Relaxed structures from a DFT study of Ru at the coincidence interface of Ir(111) with N-terminated TiN(111)

They can include metastable forms and reference structures, such as a clean host or a free molecule. Learned potentials proposed many of the starting structures, and made any amorphous part.

A periodic cell (Ir93N52RuTi39), relaxed in r2SCAN with the first 42 atoms held:
185
Lattice="10.8748 0 0 -5.4374 9.4178 0 0.0246 1.0838 21.7513" pbc="T T T"
Ti 7.55 0.943 17.796
Ti -0.409 1.743 17.827
Ti 2.505 2.425 17.762
Ti 5.468 3.04 17.786
Ti 0.479 4.67 17.812
Ti 3.389 5.272 17.8
Ti 1.255 7.512 17.805
Ti 4.16 8.182 17.803
Ti -3.866 8.955 17.81
Ti -0.899 9.644 17.826
Ti 8.428 3.881 17.874
Ti 6.262 5.952 17.871
Ti -1.74 6.808 17.893
N 5.825 1.366 18.747
N 0.884 2.955 18.691
N 3.794 3.553 18.684
N -2.586 10.158 18.69
N 8.801 2.199 18.814
N 6.695 4.219 18.769
N -1.159 5.136 18.775
N 1.765 5.807 18.752
N 4.616 6.474 18.802
N -3.465 7.292 18.777
N -0.461 7.974 18.8
N 5.375 9.483 18.754
N 2.506 8.688 18.97
Ir 9.23 3.09 20.644
Ir 5.172 5.687 20.643
Ir -1.414 7.909 20.645
Ir 1.109 3.146 20.675
Ir 3.842 3.274 20.67
Ir 6.533 3.368 20.664
Ir -0.319 5.431 20.665
Ir 2.393 5.567 20.666
Ir 1.184 7.924 20.712
Ir 3.858 7.929 20.713
Ir 6.763 7.881 20.669
Ir 2.51 10.25 20.707
Ir 5.287 10.157 20.667
Ir -2.848 10.258 20.674
Ir -0.138 10.369 20.663
Ir 7.953 5.562 20.823
Ir -0.228 1.311 1.115
Ir 2.494 1.344 1.101
Ir 7.895 1.321 1.108
Ir 5.191 1.374 1.109
Ir -1.597 3.645 1.149
Ir 1.113 3.663 1.114
Ir 3.828 3.708 1.117
Ir -0.194 6.025 1.115
Ir 2.489 6.03 1.144
Ir 5.221 6.077 1.109
Ir -4.26 8.402 1.11
Ir -1.556 8.417 1.119
Ir 1.131 8.409 1.139
Ir 3.869 8.396 1.136
Ir 6.528 3.721 1.15
Ir -2.892 6.066 1.151
Ir 9.29 0.548 3.329
Ir 1.135 0.558 3.332
Ir 3.85 0.561 3.335
Ir 6.573 0.555 3.322
Ir -0.233 2.905 3.336
Ir 2.487 2.909 3.344
Ir 7.928 2.903 3.341
Ir 1.143 5.262 3.345
Ir 3.865 5.275 3.343
Ir 6.582 5.265 3.343
Ir -2.936 7.617 3.342
Ir -0.214 7.625 3.346
Ir 2.503 7.618 3.331
Ir 5.227 7.621 3.326
Ir 5.219 2.91 3.356
Ir -1.583 5.259 3.361
Ir 1.144 2.129 5.565
Ir 3.855 2.128 5.554
Ir 6.563 2.12 5.564
Ir 9.291 2.12 5.564
Ir -0.207 4.477 5.564
Ir 2.509 4.484 5.558
Ir 5.222 4.479 5.572
Ir 7.943 4.471 5.571
Ir -1.574 6.833 5.556
Ir 1.149 6.836 5.565
Ir 3.867 6.835 5.566
Ir 6.581 6.833 5.566
Ir -2.943 9.196 5.557
Ir -0.229 9.191 5.557
Ir 2.497 9.191 5.567
Ir 5.213 9.193 5.562
Ir -0.249 1.348 7.779
Ir 7.921 1.32 7.79
Ir 2.461 1.367 7.795
Ir 5.173 1.36 7.787
Ir 6.586 3.643 7.793
Ir -1.56 3.677 7.777
Ir 1.182 3.732 7.777
Ir 3.894 3.706 7.795
Ir -2.921 6.014 7.775
Ir 5.242 6.006 7.805
Ir -0.201 6.068 7.777
Ir 2.547 6.084 7.79
Ir -4.324 8.402 7.778
Ir -1.609 8.409 7.773
Ir 1.127 8.435 7.778
Ir 3.864 8.431 7.77
Ir 6.429 0.686 9.943
Ir 8.126 2.75 9.946
Ir -0.062 2.96 9.95
Ir 2.634 3.002 9.946
Ir 6.649 5.104 9.928
Ir -1.511 5.23 9.944
Ir 1.224 5.392 9.95
Ir 5.232 7.517 9.948
Ir -2.985 7.55 9.942
Ir -0.265 7.697 9.939
Ir 2.509 7.797 9.935
Ir 0.939 0.509 9.956
Ir 3.655 0.552 9.961
Ru 3.944 5.29 10.049
N 3.71 3.668 11.624
N 5.904 1.413 11.748
N 4.584 6.532 11.701
N 5.449 9.427 11.72
N 8.738 2.16 11.777
N 0.738 2.868 11.815
N 6.653 4.399 11.81
N 2.549 8.667 11.758
N 2.983 0.669 11.864
N -1.31 5.084 11.916
N 1.595 5.756 11.882
N -3.327 7.285 11.896
N -0.385 7.922 11.912
Ti 4.232 1.941 12.606
Ti 7.089 2.693 12.712
Ti 2.03 4.038 12.707
Ti 4.968 4.833 12.728
Ti 1.26 1.159 12.757
Ti -0.909 3.354 12.786
Ti 7.888 5.584 12.787
Ti -0.031 6.232 12.829
Ti 2.888 6.985 12.756
Ti 5.832 7.743 12.789
Ti -2.039 8.431 12.807
Ti 0.89 9.164 12.763
Ti 3.773 9.894 12.762
N 2.5 2.421 14.046
N 5.423 3.126 14.041
N 7.526 0.951 14.072
N -0.438 1.687 14.077
N 8.343 3.857 14.116
N 0.398 4.58 14.125
N 3.347 5.307 14.059
N 6.253 6.03 14.098
N 1.26 7.482 14.115
N 4.179 8.204 14.066
N -3.784 8.93 14.102
N -0.83 9.66 14.098
N -1.689 6.758 14.162
Ti 3.767 3.623 15.224
Ti 5.85 1.416 15.257
Ti 8.74 2.147 15.297
Ti 0.797 2.903 15.264
Ti 6.683 4.339 15.298
Ti -1.272 5.074 15.337
Ti 1.72 5.798 15.289
Ti 4.61 6.541 15.289
Ti -3.368 7.257 15.327
Ti -0.389 7.952 15.332
Ti 2.529 8.678 15.287
Ti 5.396 9.441 15.289
Ti -2.513 10.148 15.255
N 1.24 1.212 16.447
N 4.178 1.916 16.432
N 2.102 4.103 16.441
N 7.105 2.634 16.483
N -0.846 3.382 16.485
N 5.016 4.815 16.463
N 7.934 5.549 16.528
N 0.011 6.288 16.499
N 2.929 7.003 16.503
N 5.829 7.729 16.495
N -2.101 8.45 16.484
N 0.841 9.171 16.498
N 3.751 9.897 16.508

A periodic cell (Ir93N52RuTi39), relaxed in r2SCAN with the first 42 atoms held:
185
Lattice="10.8748 0 0 -5.4374 9.4178 0 0.0246 1.0838 21.7513" pbc="T T T"
Ti 7.55 0.943 17.796
Ti -0.409 1.743 17.827
Ti 2.505 2.425 17.762
Ti 5.468 3.04 17.786
Ti 0.479 4.67 17.812
Ti 3.389 5.272 17.8
Ti 1.255 7.512 17.805
Ti 4.16 8.182 17.803
Ti -3.866 8.955 17.81
Ti -0.899 9.644 17.826
Ti 8.428 3.881 17.874
Ti 6.262 5.952 17.871
Ti -1.74 6.808 17.893
N 5.825 1.366 18.747
N 0.884 2.955 18.691
N 3.794 3.553 18.684
N -2.586 10.158 18.69
N 8.801 2.199 18.814
N 6.695 4.219 18.769
N -1.159 5.136 18.775
N 1.765 5.807 18.752
N 4.616 6.474 18.802
N -3.465 7.292 18.777
N -0.461 7.974 18.8
N 5.375 9.483 18.754
N 2.506 8.688 18.97
Ir 9.23 3.09 20.644
Ir 5.172 5.687 20.643
Ir -1.414 7.909 20.645
Ir 1.109 3.146 20.675
Ir 3.842 3.274 20.67
Ir 6.533 3.368 20.664
Ir -0.319 5.431 20.665
Ir 2.393 5.567 20.666
Ir 1.184 7.924 20.712
Ir 3.858 7.929 20.713
Ir 6.763 7.881 20.669
Ir 2.51 10.25 20.707
Ir 5.287 10.157 20.667
Ir -2.848 10.258 20.674
Ir -0.138 10.369 20.663
Ir 7.953 5.562 20.823
Ir -0.238 1.306 1.114
Ir 2.484 1.339 1.104
Ir 7.884 1.317 1.108
Ir 5.178 1.368 1.113
Ir -1.61 3.638 1.147
Ir 1.101 3.657 1.11
Ir 3.817 3.703 1.117
Ir 6.516 3.716 1.15
Ir -0.207 6.024 1.111
Ir 2.481 6.026 1.139
Ir -2.906 6.065 1.15
Ir 5.21 6.073 1.107
Ir -4.269 8.399 1.112
Ir -1.567 8.415 1.118
Ir 1.119 8.407 1.137
Ir 3.859 8.392 1.134
Ir 6.551 0.546 3.325
Ir 9.27 0.542 3.327
Ir 1.112 0.555 3.334
Ir -0.254 2.901 3.335
Ir 2.464 2.906 3.347
Ir 5.196 2.9 3.349
Ir 7.909 2.896 3.343
Ir -1.6 5.255 3.344
Ir 1.116 5.257 3.321
Ir 3.844 5.268 3.345
Ir 6.565 5.255 3.337
Ir -0.233 7.612 3.342
Ir 2.482 7.611 3.326
Ir 5.207 7.613 3.32
Ir 3.824 0.557 3.354
Ir -2.96 7.611 3.354
Ir 2.476 4.481 5.547
Ir 1.108 2.121 5.568
Ir 3.821 2.121 5.568
Ir 6.536 2.108 5.563
Ir 9.263 2.106 5.564
Ir -0.238 4.471 5.555
Ir 5.193 4.468 5.553
Ir 7.916 4.46 5.568
Ir -1.607 6.824 5.554
Ir 1.114 6.83 5.555
Ir 3.838 6.822 5.561
Ir 6.555 6.818 5.556
Ir -2.979 9.191 5.568
Ir -0.262 9.182 5.561
Ir 2.469 9.176 5.563
Ir 5.183 9.176 5.559
Ir -0.283 1.326 7.782
Ir 5.123 1.336 7.787
Ir 7.905 1.299 7.772
Ir 2.398 1.355 7.806
Ir 6.554 3.631 7.791
Ir -1.584 3.658 7.778
Ir 1.156 3.738 7.775
Ir 3.863 3.718 7.791
Ir -2.965 6.001 7.778
Ir 5.192 5.99 7.775
Ir -0.241 6.065 7.768
Ir 2.505 6.08 7.777
Ir -4.365 8.368 7.781
Ir -1.66 8.399 7.782
Ir 1.094 8.416 7.773
Ir 3.84 8.393 7.782
Ir 6.391 0.622 9.94
Ir -0.073 2.927 9.947
Ir 2.586 3.145 9.926
Ir -1.536 5.219 9.94
Ir 1.183 5.398 9.924
Ir 5.108 7.369 9.947
Ir -3.051 7.519 9.945
Ir -0.302 7.68 9.935
Ir 2.479 7.822 9.939
Ir 3.591 0.563 9.964
Ir 8.079 2.721 9.95
Ru 5.136 2.903 9.977
Ir 6.634 5.064 9.952
Ir -4.626 9.811 9.958
N 3.794 3.585 11.622
N 4.637 6.582 11.742
N 5.936 1.431 11.762
N 8.769 2.17 11.766
N 0.809 2.877 11.788
N 1.677 5.751 11.834
N 2.562 8.675 11.764
N 5.454 9.466 11.768
N 3.002 0.691 11.871
N 6.726 4.441 11.865
N -1.277 5.088 11.913
N -3.298 7.294 11.909
N -0.364 7.93 11.906
Ti 4.998 4.894 12.63
Ti 4.266 1.916 12.701
Ti 2.119 4.048 12.682
Ti 2.942 6.999 12.732
Ti 1.296 1.177 12.756
Ti 7.141 2.709 12.754
Ti -0.847 3.362 12.775
Ti 7.952 5.613 12.825
Ti 0.033 6.229 12.789
Ti 5.868 7.78 12.778
Ti -2.007 8.446 12.81
Ti 0.914 9.161 12.782
Ti 3.779 9.921 12.779
N 3.385 5.304 14.043
N 7.547 0.963 14.079
N -0.414 1.701 14.079
N 2.528 2.424 14.06
N 5.451 3.131 14.051
N 8.377 3.866 14.12
N 0.436 4.586 14.103
N 6.278 6.05 14.113
N 1.286 7.484 14.102
N 4.203 8.216 14.074
N -3.758 8.944 14.118
N -0.809 9.657 14.106
N -1.659 6.767 14.161
Ti 3.8 3.626 15.223
Ti 5.88 1.404 15.275
Ti 8.762 2.159 15.304
Ti 0.826 2.914 15.261
Ti 6.69 4.333 15.297
Ti -1.257 5.077 15.333
Ti 1.728 5.804 15.28
Ti 4.627 6.541 15.281
Ti -3.358 7.263 15.333
Ti -0.379 7.952 15.327
Ti 2.544 8.682 15.294
Ti 5.412 9.453 15.291
Ti -2.499 10.147 15.273
N 1.251 1.219 16.45
N 4.192 1.921 16.436
N 2.119 4.109 16.436
N 7.121 2.64 16.489
N -0.828 3.389 16.484
N 5.03 4.822 16.465
N 7.95 5.555 16.527
N 0.031 6.286 16.495
N 2.941 7.003 16.498
N 5.839 7.733 16.493
N -2.09 8.451 16.488
N 0.855 9.168 16.505
N 3.764 9.9 16.51

A periodic cell (Ir92N52RuTi39), relaxed in r2SCAN with the first 42 atoms held:
184
Lattice="10.8748 0 0 -5.4374 9.4178 0 0.0246 1.0838 21.7513" pbc="T T T"
Ti 7.55 0.943 17.796
Ti -0.409 1.743 17.827
Ti 2.505 2.425 17.762
Ti 5.468 3.04 17.786
Ti 0.479 4.67 17.812
Ti 3.389 5.272 17.8
Ti 1.255 7.512 17.805
Ti 4.16 8.182 17.803
Ti -3.866 8.955 17.81
Ti -0.899 9.644 17.826
Ti 8.428 3.881 17.874
Ti 6.262 5.952 17.871
Ti -1.74 6.808 17.893
N 5.825 1.366 18.747
N 0.884 2.955 18.691
N 3.794 3.553 18.684
N -2.586 10.158 18.69
N 8.801 2.199 18.814
N 6.695 4.219 18.769
N -1.159 5.136 18.775
N 1.765 5.807 18.752
N 4.616 6.474 18.802
N -3.465 7.292 18.777
N -0.461 7.974 18.8
N 5.375 9.483 18.754
N 2.506 8.688 18.97
Ir 9.23 3.09 20.644
Ir 5.172 5.687 20.643
Ir -1.414 7.909 20.645
Ir 1.109 3.146 20.675
Ir 3.842 3.274 20.67
Ir 6.533 3.368 20.664
Ir -0.319 5.431 20.665
Ir 2.393 5.567 20.666
Ir 1.184 7.924 20.712
Ir 3.858 7.929 20.713
Ir 6.763 7.881 20.669
Ir 2.51 10.25 20.707
Ir 5.287 10.157 20.667
Ir -2.848 10.258 20.674
Ir -0.138 10.369 20.663
Ir 7.953 5.562 20.823
Ir -0.231 1.309 1.114
Ir 2.492 1.341 1.105
Ir 7.89 1.319 1.108
Ir 5.186 1.37 1.112
Ir -1.6 3.644 1.149
Ir 1.109 3.661 1.113
Ir 3.825 3.705 1.115
Ir 6.524 3.718 1.15
Ir -0.199 6.027 1.113
Ir 2.486 6.028 1.141
Ir 5.218 6.075 1.108
Ir -4.26 8.401 1.112
Ir -1.558 8.414 1.118
Ir 1.124 8.408 1.14
Ir 3.866 8.394 1.139
Ir -2.894 6.065 1.155
Ir 9.285 0.546 3.327
Ir 1.126 0.559 3.334
Ir 3.836 0.561 3.349
Ir 6.565 0.551 3.323
Ir -0.24 2.904 3.337
Ir 2.478 2.91 3.343
Ir 7.923 2.898 3.342
Ir 1.137 5.262 3.338
Ir 3.862 5.272 3.343
Ir 6.579 5.258 3.336
Ir 2.5 7.616 3.328
Ir 5.222 7.618 3.32
Ir 5.211 2.902 3.353
Ir -1.588 5.255 3.362
Ir -2.947 7.614 3.355
Ir -0.218 7.622 3.357
Ir 1.13 2.127 5.574
Ir 3.838 2.129 5.565
Ir 6.556 2.117 5.567
Ir 9.285 2.113 5.561
Ir -0.212 4.478 5.56
Ir 2.501 4.491 5.551
Ir 5.218 4.469 5.559
Ir 7.943 4.466 5.575
Ir -1.581 6.833 5.557
Ir 1.141 6.84 5.56
Ir 3.862 6.828 5.572
Ir 6.574 6.82 5.554
Ir -2.961 9.19 5.568
Ir -0.245 9.192 5.565
Ir 2.486 9.188 5.567
Ir 5.203 9.184 5.561
Ir -0.256 1.34 7.781
Ir 7.909 1.316 7.784
Ir 2.442 1.375 7.817
Ir 5.156 1.359 7.785
Ir 6.576 3.649 7.799
Ir -1.551 3.678 7.791
Ir 1.2 3.748 7.787
Ir 3.882 3.705 7.762
Ir -2.919 6.009 7.783
Ir 5.228 5.971 7.782
Ir -0.217 6.067 7.79
Ir 2.528 6.091 7.785
Ir -4.346 8.375 7.778
Ir -1.638 8.412 7.786
Ir 1.109 8.435 7.781
Ir 3.86 8.404 7.778
Ir 6.379 0.714 9.938
Ir 0.007 2.939 9.946
Ir 2.747 3.131 9.939
Ir 6.705 5.062 9.941
Ru -1.499 5.217 9.926
Ir 1.22 5.404 9.939
Ir 5.097 7.343 9.949
Ir -3.041 7.518 9.939
Ir -0.291 7.7 9.935
Ir 2.496 7.878 9.935
Ir 3.6 0.565 9.973
Ir 8.169 2.713 9.951
Ir -4.647 9.796 9.962
N 3.725 3.611 11.663
N 4.622 6.562 11.744
N 5.912 1.405 11.763
N 8.747 2.152 11.782
N 0.769 2.869 11.809
N 6.66 4.397 11.804
N 1.651 5.758 11.845
N 2.555 8.674 11.765
N 5.434 9.456 11.768
N 2.973 0.673 11.868
N -1.302 5.085 11.904
N -3.316 7.272 11.899
N -0.379 7.927 11.906
Ti 4.237 1.924 12.619
Ti 4.942 4.848 12.634
Ti 7.091 2.69 12.715
Ti 2.068 4.045 12.687
Ti 2.927 6.992 12.731
Ti 1.27 1.17 12.758
Ti -0.891 3.364 12.763
Ti 7.905 5.58 12.809
Ti -0.004 6.226 12.786
Ti 5.85 7.76 12.764
Ti -2.03 8.43 12.808
Ti 0.899 9.157 12.774
Ti 3.77 9.911 12.793
N 5.43 3.125 14.044
N 7.53 0.952 14.081
N -0.431 1.698 14.085
N 2.505 2.418 14.06
N 8.35 3.858 14.11
N 0.409 4.584 14.112
N 3.362 5.303 14.052
N 6.268 6.04 14.108
N 1.271 7.477 14.109
N 4.19 8.207 14.076
N -3.77 8.936 14.115
N -0.824 9.653 14.101
N -1.677 6.756 14.151
Ti 3.782 3.619 15.219
Ti 5.862 1.401 15.263
Ti 8.744 2.157 15.298
Ti 0.801 2.906 15.263
Ti 6.683 4.335 15.296
Ti -1.267 5.078 15.331
Ti 1.718 5.8 15.282
Ti 4.621 6.537 15.28
Ti -3.364 7.261 15.326
Ti -0.387 7.945 15.326
Ti 2.53 8.676 15.298
Ti 5.403 9.441 15.295
Ti -2.506 10.145 15.264
N 1.243 1.216 16.448
N 4.182 1.919 16.433
N 2.108 4.106 16.435
N 7.108 2.636 16.484
N -0.841 3.385 16.484
N 5.021 4.815 16.461
N 7.938 5.549 16.525
N 0.019 6.285 16.496
N 2.934 7 16.499
N 5.834 7.729 16.494
N -2.097 8.45 16.485
N 0.845 9.168 16.502
N 3.755 9.898 16.509

A periodic cell (Ir92N52RuTi39), relaxed in r2SCAN with the first 42 atoms held:
184
Lattice="10.8748 0 0 -5.4374 9.4178 0 0.0246 1.0838 21.7513" pbc="T T T"
Ti 7.55 0.943 17.796
Ti -0.409 1.743 17.827
Ti 2.505 2.425 17.762
Ti 5.468 3.04 17.786
Ti 0.479 4.67 17.812
Ti 3.389 5.272 17.8
Ti 1.255 7.512 17.805
Ti 4.16 8.182 17.803
Ti -3.866 8.955 17.81
Ti -0.899 9.644 17.826
Ti 8.428 3.881 17.874
Ti 6.262 5.952 17.871
Ti -1.74 6.808 17.893
N 5.825 1.366 18.747
N 0.884 2.955 18.691
N 3.794 3.553 18.684
N -2.586 10.158 18.69
N 8.801 2.199 18.814
N 6.695 4.219 18.769
N -1.159 5.136 18.775
N 1.765 5.807 18.752
N 4.616 6.474 18.802
N -3.465 7.292 18.777
N -0.461 7.974 18.8
N 5.375 9.483 18.754
N 2.506 8.688 18.97
Ir 9.23 3.09 20.644
Ir 5.172 5.687 20.643
Ir -1.414 7.909 20.645
Ir 1.109 3.146 20.675
Ir 3.842 3.274 20.67
Ir 6.533 3.368 20.664
Ir -0.319 5.431 20.665
Ir 2.393 5.567 20.666
Ir 1.184 7.924 20.712
Ir 3.858 7.929 20.713
Ir 6.763 7.881 20.669
Ir 2.51 10.25 20.707
Ir 5.287 10.157 20.667
Ir -2.848 10.258 20.674
Ir -0.138 10.369 20.663
Ir 7.953 5.562 20.823
Ir -0.231 1.309 1.114
Ir 2.491 1.341 1.104
Ir 7.891 1.319 1.112
Ir 5.185 1.37 1.112
Ir -1.6 3.645 1.149
Ir 1.109 3.661 1.114
Ir 3.825 3.705 1.115
Ir -0.199 6.027 1.112
Ir 2.486 6.028 1.142
Ir 5.218 6.075 1.107
Ir -4.261 8.401 1.112
Ir -1.558 8.414 1.119
Ir 1.125 8.407 1.14
Ir 3.866 8.393 1.135
Ir 6.525 3.718 1.15
Ir -2.894 6.066 1.155
Ir 9.284 0.546 3.327
Ir 1.126 0.559 3.334
Ir 6.564 0.55 3.322
Ir -0.24 2.903 3.337
Ir 2.478 2.91 3.343
Ir 7.922 2.897 3.34
Ir 1.137 5.262 3.337
Ir 3.862 5.272 3.343
Ir 6.579 5.258 3.336
Ir 2.5 7.615 3.33
Ir 5.222 7.618 3.322
Ir 3.836 0.561 3.35
Ir 5.211 2.902 3.353
Ir -1.588 5.255 3.363
Ir -2.947 7.615 3.355
Ir -0.218 7.622 3.357
Ir 1.13 2.125 5.574
Ir 3.838 2.129 5.566
Ir 6.556 2.117 5.567
Ir 9.285 2.115 5.566
Ir -0.213 4.479 5.56
Ir 2.501 4.489 5.551
Ir 5.218 4.468 5.557
Ir 7.942 4.466 5.572
Ir -1.583 6.835 5.557
Ir 1.138 6.84 5.564
Ir 3.862 6.828 5.57
Ir 6.576 6.82 5.558
Ir -2.962 9.191 5.568
Ir -0.243 9.193 5.561
Ir 2.487 9.187 5.567
Ir 5.2 9.184 5.556
Ir -0.253 1.333 7.78
Ir 7.908 1.314 7.784
Ir 2.443 1.375 7.817
Ir 5.155 1.357 7.783
Ir -1.555 3.668 7.777
Ir 1.196 3.748 7.788
Ir 3.882 3.703 7.762
Ir 6.58 3.651 7.795
Ir -2.929 6.029 7.786
Ir 5.224 5.967 7.782
Ir -0.208 6.074 7.777
Ir 2.531 6.09 7.786
Ir -4.34 8.369 7.792
Ir -1.647 8.409 7.796
Ir 1.107 8.437 7.782
Ir 3.863 8.402 7.777
Ir 6.383 0.712 9.936
Ir 8.167 2.711 9.949
Ir 0.01 2.924 9.948
Ir 2.747 3.139 9.939
Ir 6.7 5.074 9.941
Ir -1.5 5.225 9.938
Ir 1.223 5.41 9.936
Ir 5.109 7.335 9.947
Ru -3.05 7.525 9.928
Ir -0.297 7.711 9.937
Ir 2.499 7.875 9.936
Ir 3.599 0.564 9.972
Ir -4.646 9.789 9.964
N 3.726 3.61 11.663
N 4.623 6.562 11.742
N 5.911 1.407 11.761
N 8.75 2.159 11.783
N 0.769 2.871 11.812
N 6.661 4.398 11.803
N 1.651 5.758 11.847
N 2.555 8.674 11.764
N 5.432 9.46 11.767
N 2.974 0.672 11.865
N -1.297 5.083 11.914
N -3.314 7.271 11.89
N -0.38 7.924 11.907
Ti 4.239 1.923 12.622
Ti 4.942 4.847 12.633
Ti 7.092 2.692 12.716
Ti 2.069 4.047 12.689
Ti 2.93 6.993 12.729
Ti 1.274 1.172 12.758
Ti -0.885 3.358 12.778
Ti 7.903 5.585 12.803
Ti 0.003 6.228 12.8
Ti 5.858 7.761 12.754
Ti -2.031 8.426 12.804
Ti 0.899 9.157 12.771
Ti 3.772 9.911 12.793
N 5.43 3.126 14.044
N 7.53 0.952 14.08
N -0.431 1.696 14.086
N 2.506 2.417 14.061
N 8.349 3.859 14.112
N 0.411 4.585 14.115
N 3.364 5.303 14.052
N 6.268 6.04 14.107
N 1.271 7.478 14.11
N 4.192 8.206 14.074
N -3.77 8.935 14.112
N -0.824 9.653 14.101
N -1.679 6.757 14.153
Ti 3.783 3.619 15.219
Ti 5.862 1.402 15.263
Ti 8.743 2.155 15.3
Ti 0.802 2.906 15.265
Ti 6.683 4.334 15.296
Ti -1.269 5.078 15.331
Ti 1.718 5.8 15.284
Ti 4.622 6.538 15.279
Ti -3.364 7.261 15.326
Ti -0.389 7.947 15.327
Ti 2.528 8.676 15.297
Ti 5.402 9.443 15.292
Ti -2.506 10.145 15.263
N 1.244 1.215 16.448
N 4.182 1.918 16.433
N 2.109 4.106 16.436
N 7.108 2.636 16.484
N -0.841 3.385 16.485
N 5.021 4.816 16.461
N 7.937 5.55 16.525
N 0.019 6.285 16.497
N 2.935 7 16.498
N 5.834 7.729 16.494
N -2.097 8.45 16.485
N 0.845 9.168 16.502
N 3.755 9.897 16.508

A periodic cell (Ir92N52RuTi39), relaxed in r2SCAN with the first 42 atoms held:
184
Lattice="10.8748 0 0 -5.4374 9.4178 0 0.0246 1.0838 21.7513" pbc="T T T"
Ti 7.55 0.943 17.796
Ti -0.409 1.743 17.827
Ti 2.505 2.425 17.762
Ti 5.468 3.04 17.786
Ti 0.479 4.67 17.812
Ti 3.389 5.272 17.8
Ti 1.255 7.512 17.805
Ti 4.16 8.182 17.803
Ti -3.866 8.955 17.81
Ti -0.899 9.644 17.826
Ti 8.428 3.881 17.874
Ti 6.262 5.952 17.871
Ti -1.74 6.808 17.893
N 5.825 1.366 18.747
N 0.884 2.955 18.691
N 3.794 3.553 18.684
N -2.586 10.158 18.69
N 8.801 2.199 18.814
N 6.695 4.219 18.769
N -1.159 5.136 18.775
N 1.765 5.807 18.752
N 4.616 6.474 18.802
N -3.465 7.292 18.777
N -0.461 7.974 18.8
N 5.375 9.483 18.754
N 2.506 8.688 18.97
Ir 9.23 3.09 20.644
Ir 5.172 5.687 20.643
Ir -1.414 7.909 20.645
Ir 1.109 3.146 20.675
Ir 3.842 3.274 20.67
Ir 6.533 3.368 20.664
Ir -0.319 5.431 20.665
Ir 2.393 5.567 20.666
Ir 1.184 7.924 20.712
Ir 3.858 7.929 20.713
Ir 6.763 7.881 20.669
Ir 2.51 10.25 20.707
Ir 5.287 10.157 20.667
Ir -2.848 10.258 20.674
Ir -0.138 10.369 20.663
Ir 7.953 5.562 20.823
Ir -0.232 1.31 1.114
Ir 2.491 1.342 1.105
Ir 7.89 1.32 1.108
Ir 5.185 1.371 1.112
Ir -1.601 3.644 1.149
Ir 1.108 3.662 1.114
Ir 3.824 3.706 1.115
Ir -0.2 6.027 1.113
Ir 2.486 6.029 1.142
Ir 5.218 6.076 1.108
Ir -4.261 8.402 1.112
Ir -1.559 8.415 1.119
Ir 1.125 8.409 1.143
Ir 3.866 8.394 1.135
Ir 6.524 3.719 1.151
Ir -2.895 6.066 1.155
Ir 9.283 0.547 3.328
Ir 1.125 0.561 3.333
Ir 6.564 0.553 3.321
Ir -0.241 2.904 3.337
Ir 2.478 2.911 3.343
Ir 7.921 2.9 3.342
Ir 1.137 5.263 3.338
Ir 3.861 5.273 3.344
Ir 6.578 5.26 3.336
Ir 2.498 7.617 3.329
Ir 5.221 7.62 3.321
Ir 3.836 0.564 3.35
Ir 5.21 2.905 3.354
Ir -1.588 5.256 3.362
Ir -2.948 7.616 3.354
Ir -0.219 7.624 3.357
Ir 1.13 2.129 5.573
Ir 3.839 2.133 5.567
Ir 6.554 2.119 5.565
Ir 9.282 2.118 5.565
Ir -0.213 4.48 5.561
Ir 2.501 4.492 5.552
Ir 5.217 4.472 5.563
Ir 7.94 4.469 5.574
Ir -1.581 6.837 5.554
Ir 1.137 6.841 5.565
Ir 3.858 6.832 5.567
Ir 6.574 6.822 5.557
Ir -2.961 9.194 5.567
Ir -0.246 9.195 5.566
Ir 2.484 9.191 5.565
Ir 5.201 9.185 5.559
Ir -0.256 1.339 7.78
Ir 7.904 1.32 7.782
Ir 2.443 1.378 7.818
Ir 5.157 1.364 7.785
Ir -1.558 3.668 7.777
Ir 3.883 3.707 7.768
Ir 6.578 3.665 7.825
Ir 1.196 3.752 7.79
Ir -2.934 6.013 7.774
Ir 5.228 5.973 7.795
Ir -0.212 6.074 7.78
Ir 2.532 6.092 7.784
Ir -4.349 8.38 7.775
Ir -1.641 8.412 7.786
Ir 1.109 8.439 7.78
Ir 3.858 8.406 7.776
Ir 6.383 0.712 9.936
Ir 8.159 2.716 9.949
Ir 0.002 2.933 9.948
Ir 2.742 3.133 9.942
Ru 6.695 5.081 9.944
Ir -1.52 5.222 9.937
Ir 1.231 5.407 9.934
Ir -3.053 7.511 9.932
Ir -0.289 7.71 9.935
Ir 2.493 7.871 9.933
Ir 3.604 0.57 9.973
Ir 5.097 7.367 9.951
Ir -4.628 9.807 9.958
N 3.728 3.608 11.663
N 4.631 6.551 11.734
N 5.913 1.402 11.762
N 8.75 2.156 11.781
N 0.77 2.868 11.81
N 6.666 4.393 11.793
N 1.651 5.755 11.846
N 2.556 8.669 11.765
N 5.437 9.454 11.761
N 2.975 0.668 11.866
N -1.3 5.082 11.911
N -3.317 7.259 11.894
N -0.379 7.922 11.906
Ti 4.239 1.92 12.62
Ti 4.95 4.843 12.642
Ti 7.092 2.689 12.714
Ti 2.072 4.043 12.685
Ti 2.934 6.986 12.725
Ti 1.272 1.166 12.759
Ti -0.884 3.357 12.776
Ti 7.9 5.571 12.814
Ti 0.002 6.224 12.796
Ti 5.85 7.756 12.762
Ti -2.032 8.422 12.804
Ti 0.9 9.153 12.772
Ti 3.772 9.909 12.787
N 5.431 3.122 14.044
N 7.532 0.949 14.079
N -0.43 1.693 14.084
N 2.506 2.416 14.06
N 8.35 3.855 14.112
N 0.41 4.582 14.114
N 3.362 5.301 14.052
N 6.268 6.036 14.106
N 1.272 7.476 14.109
N 4.191 8.204 14.072
N -3.769 8.932 14.112
N -0.824 9.649 14.1
N -1.677 6.755 14.153
Ti 3.783 3.617 15.218
Ti 5.862 1.401 15.261
Ti 8.744 2.154 15.298
Ti 0.803 2.905 15.265
Ti 6.684 4.331 15.299
Ti -1.268 5.077 15.332
Ti 1.72 5.797 15.281
Ti 4.623 6.534 15.28
Ti -3.363 7.258 15.325
Ti -0.388 7.945 15.327
Ti 2.531 8.672 15.295
Ti 5.403 9.441 15.292
Ti -2.505 10.142 15.263
N 1.244 1.214 16.448
N 4.183 1.916 16.433
N 2.109 4.104 16.436
N 7.108 2.634 16.485
N -0.84 3.383 16.484
N 5.021 4.814 16.461
N 7.938 5.548 16.526
N 0.019 6.284 16.496
N 2.935 6.999 16.498
N 5.834 7.728 16.494
N -2.097 8.448 16.485
N 0.845 9.166 16.501
N 3.756 9.896 16.508
